## hexagonal SrPtZn4 in No. 187
DFT (r2SCAN) results
average volume per atom: 18.3 Å3/atom